Simulation summary

rhombohedral Zn₃Hg₂S₅ (No. 160)
functional: Stillinger-Weber (force field)
softest optical mode frequency at q = 0 (negative if unstable): 33.72 cm^-1

monoclinic CdAg₂GeTe₂Se₂ (No. 5), +1.5% (100) biaxial strain, out-of-plane dimension fixed
functional: r2SCAN
softest optical mode frequency at q = 0 (negative if unstable): 31.17 cm^-1

orthorhombic Cd₄SSe₃ (No. 31), pressurized to 4.5 GPa
functional: PET-OMAD-S (machine-learned potential)
softest optical mode frequency at q = 0 (negative if unstable): 17.81 cm^-1

tetragonal ZnFe₆Si (No. 123)
functional: PET-OMat-S (machine-learned potential)
softest optical mode frequency at q = 0 (negative if unstable): 76.59 cm^-1

tetragonal CGe₂Si₅ (No. 121)
functional: HSE06
softest optical mode frequency at q = 0 (negative if unstable): 155.4 cm^-1

monoclinic Ga₃InAs₃N (No. 6), uniaxially strained by +3.6% along [001], zero transverse strain
functional: r2SCAN
softest optical mode frequency at q = 0 (negative if unstable): 60.64 cm^-1

orthorhombic InPS₃ (No. 36)
functional: MACE-MPA-0+D3(BJ) (machine-learned potential)
softest optical mode frequency at q = 0 (negative if unstable): -156.2 cm^-1

tetragonal Al₄Ga₂P₃Sb₃ (No. 115)
functional: r2SCAN
softest optical mode frequency at q = 0 (negative if unstable): 52.66 cm^-1
directionally averaged lattice thermal conductivity κL at 300 K: 26.46 W/m-K
in-plane (⊥ c) lattice thermal conductivity at 300 K: 31.95 W/m-K
κL,c(300 K): 15.48 W/m-K
average lattice thermal conductivity of the isotopically pure crystal at 300 K: 27.18 W/m-K

tetragonal Nb₂WTa₂ (No. 107)
functional: PBEsol
softest optical mode frequency at q = 0 (negative if unstable): 67.29 cm^-1
phonon contribution to the basal-plane electrical resistivity at 300 K: 11.73 uOhm cm
phonon-induced electrical resistivity in the c direction at 300 K: 14.99 uOhm cm
e-ph coupling constant: 0.750
electron mean free path (EMFP) at 300 K: 4.611 nm

TaMoPd10 (C2/m)
functional: PET-OMat-S (machine-learned potential)
softest optical mode frequency at q = 0 (negative if unstable): 69.49 cm^-1

Ru3Cu2Ag (P3m1)
functional: MACE-MPA-0 (machine-learned potential)
softest optical mode frequency at q = 0 (negative if unstable): 49.56 cm^-1

hexagonal ZnAl₅ (No. 187)
functional: HSE06
softest optical mode frequency at q = 0 (negative if unstable): 27.02 cm^-1

rhombohedral ScZnS₂ (No. 166)
functional: r2SCAN
softest optical mode frequency at q = 0 (negative if unstable): 82.59 cm^-1
phonon contribution to the basal-plane electrical resistivity at 300 K: 73.98 uOhm cm
phonon-induced electrical resistivity in the c direction at 300 K: 61.72 uOhm cm
e-ph coupling constant: 0.542
electron mean free path (EMFP) at 300 K: 3.096 nm

tetragonal GaBiAg₂Se₄ (No. 82), in the unit cell of Ag₂InGaSe₄
functional: PBEsol
softest optical mode frequency at q = 0 (negative if unstable): -29.25 cm^-1

cubic BiNiHf (No. 216), +3% (110) biaxial strain, out-of-plane dimension fixed
functional: SevenNet-0 (machine-learned potential)
softest optical mode frequency at q = 0 (negative if unstable): 104.6 cm^-1

AgBiO2 (P21/m)
functional: PBEsol
softest optical mode frequency at q = 0 (negative if unstable): 62.47 cm^-1
mean high-frequency relative permittivity: 6.632
direction-averaged n(0): 2.575